Formula	Symmetry	System	Theory	Remark	Result	measured
TaWSe₂Te₂	P3m1	-	DFT (LDA)	-	density of states within about 0.2 eV of the Fermi level 0.527 states/eV per atom	-
AlB₂N₂P	I-4m2	-	WC	-	computed band gap 1.04 eV	-
Sc₃InN₄	Pmmm	+2.4% biaxial strain in the (010) plane	DFT-r2SCAN	-	lattice constant a 3.302 Å; lattice constant b 4.485 Å; lattice constant c 6.571 Å; density 5.217 g/cm³; mean distance to the nearest neighbour 2.243 Å; shortest distance from Sc to its first shell of neighbours 2.243 Å	-
Ga₄Sb₃As	P3m1	-	DFT-r2SCAN	metallic, and in good metals electrons carry most of the heat; the lattice part leaves out scattering by electrons, so may be too high	lowest optical phonon at the zone centre (negative if imaginary) 39.56 cm⁻¹; mean lattice thermal conductivity at 300 K 20.03 W/(m K); lattice thermal conductivity across the c axis at 300 K 21.65 W/(m K); lattice thermal conductivity along the c axis at 300 K 16.78 W/(m K); mean lattice thermal conductivity at 300 K with a single isotope of each element 20.43 W/(m K)	GaAs0.25Sb0.75 (alloy, F-43m): thermal conductivity = 0.058 W/(cm K), or 5.8 W/(m K) (ceramic, 300 K, total, hot pressed)
Hf₃ZrV₂N₆	P-6m2	-	MACE-MPA-0 (machine-learned potential)	-	formation energy -1.45 eV per atom	-
V5Si	R-3m	-	DFT-r2SCAN	-	formation energy -0.17 eV per atom	-
zinc blende CoN	-	at 6 GPa	DFT-HSE06	without LO-TO splitting	highest zone-center phonon frequency 695 cm⁻¹	-
Mg2SSe	P-4m2	+1.5% biaxial strain in the (100) plane, other dimensions held	M05	-	computed smallest direct gap 5.127 eV	-